First-principles data

r²SCAN+rVV10 on rescaled rev-vdW-DF2 geometries run on substitutional P at the Mo site 3.1 Å below the Si-terminated (112) surface of tetragonal MoSi2 (remark: the same calculation in rev-vdW-DF2 missed its lab check on pure metals; metastable, as a structure with a displaced host atom lies lower) finished: substitution energy (P taken from gaseous PH3 minus 3/2 H2, Mo returned to solid Mo) = 4.09 eV, segregation energy (from the like site 5.0 Å deep, negative if this site is favored) = -0.93 eV
r²SCAN run on threefold-coordinated C atom (Si_3≡C•) near the interface of SiO2 on polar 4H-SiC faces, 0.8 Å into the 4H-SiC from interface 2, the C face, (000-1), of 4H-SiC against SiO2, total charge 0, reaction: C• + HF → C-F + H (remark: one path at one site in one model; not checked against measurements) finished: energy of the initial state relative to the neutral dangling bond alone and HF in the gas = 0.51 eV, energy of the transition state relative to the neutral dangling bond alone and HF in the gas = 3.01 eV, energy of the final state relative to the neutral dangling bond alone and HF in the gas = 2.10 eV, reaction energy from separated reactants to separated products = 2.16 eV